ωB97M-V//r2SCAN+rVV10 run on OH-terminated amorphous SiO₂ (4.1 OH nm⁻²), reaction O-H* + Ru(tmm)(CO)3 → O-Ru(CO)3(tmm·H)* (Ru(tmm)(CO)3 = tricarbonyl(trimethylenemethane)ruthenium) at a full inhibitor layer of (3-aminopropyl)triethoxysilane (bound by APTES + H* → SiC7H18NO2* + C2H6O; 1.4 per nm²), less one molecule per cell,, 1.45 nm² cell (remark: not checked against measurements; from a constrained structure, not a true saddle; one patch of a glass that a learned potential made; the slab has a lower form) finished: transition-state energy relative to the separated reactants = 0.78 eV, E_TS − E_IS, with the adsorbed state as initial state (IS) = 1.58 eV, shift of the transition-state energy by the inhibitor, inhibited less uninhibited surface, each at its best site = 0.65 eV
LAK on r2SCAN geometries run on InGaZnO₄ (amorphous), O atom (bonded to 2 In and 1 Ga at 1.86 to 2.14 Å), defect-free, quenched sample 8 (remark: such values missed their lab check; a learned potential made the glass) finished: NQCC C_Q for ¹⁷O = 3.98 MHz
HSE06 ΔSCF on r2SCAN+rVV10 geometries run on amorphous HfO₂ with a surface OH density of 6.7 nm⁻², Br atom (bonded to Hf; accepting an H bond from O; one of 3 alike) of intact adsorbed HfBr4, coverage 0.84 per nm² (remark: not checked against measurements; one small patch, and a learned potential made the glass) finished: Br 3d5/2 CLS vs. Hf-bonded Br in gas-phase HfBr₄ = -2.94 eV
r²SCAN run on diamond cubic elemental silicon, sodium interstitial (Naᵢ) (remark: may be far off, from a poor partition) finished: Q_Bader(Na), q = +1 = 0.77 e